With optPBE-vdW, we obtain for Rb2InScS4 (P2/m) a calculated Eg of 1.38 eV. With PBEsol, we obtain for Ba2TlSbO6 (I4/m) (remark: doubtful) an average ε∞ of 6.121 and a mean long-wavelength refractive index of 2.474. Calculations on the lanthanum silver oxide LaAgO2 (P6_3/mmc) with PBEsol (remark: doubtful: two programs disagree under PBEsol) yield a mean phonon thermal conductivity κph at a temperature of 300 K of 8.972 W m⁻¹ K⁻¹, a κL perpendicular to c at 300 K of 8.450 W m⁻¹ K⁻¹, a κph ∥ c at 300 K of 10.02 W m⁻¹ K⁻¹ and an average lattice thermal conductivity of the isotopically pure crystal at 300 K of 9.029 W m⁻¹ K⁻¹. Calculations on Ti3Ru (P4/mmm) with PBEsol yield an E_f of -0.36 eV atom⁻¹. Calculations on the zinc hafnium oxide ZnHfO3 (Amm2) with TASK yield a calculated Eg of 4.48 eV. With SevenNet-0 (machine-learned potential), we obtain for MnFeSi8 (Cmmm) (remark: without LO-TO splitting) a highest-frequency Γ mode without LO–TO splitting of 386 cm⁻¹. Calculations on Sr3Al2As3P (C2) with HSE06 (remark: without LO-TO splitting) yield a highest-frequency Γ mode without LO–TO splitting of 393 cm⁻¹. Calculations on the strontium copper oxide SrCu2O3 (Pmmn) with r2SCAN yield a V/N of 13.2 Å³/atom. Calculations on the tantalum nickel arsenide TaNiAs (P-62m) with LDA (remark: doubtful: it includes the strain energy of another functional's geometry) yield an E_f of -0.42 eV atom⁻¹. With HSE03, we obtain for W2MoGeC4 (P3m1) (biaxial ε∥ = -1%, (11-20) plane) a V/N of 12.3 Å³/atom. With HSE06, we obtain for Bi2ScAlO6 (R3) (-0.75% biaxial strain in the (0001) plane) a calculated min. direct gap of 4.135 eV. With BEEF-vdW, we obtain for TaMn4Ru intermetallic (F-43m) (biaxial ε∥ = +2%, (111) plane) a V/N of 12.8 Å³/atom. Calculations on W2CoRh (Pmm2) with r2SCAN yield a V/N of 13.8 Å³/atom. Calculations on Zn3S2Se (R3m) with PBEsol (remark: without LO-TO splitting) yield a highest-frequency Γ mode without LO–TO splitting of 333 cm⁻¹. With rVV10, we obtain for the cobalt silicide CoSi2 (P4/mmm) a net magnetic moment μ of 0.08 μB per atom. With PBEsol, we obtain for Ba2HgSOBr2 (Cm) a V/N of 29.9 Å³/atom.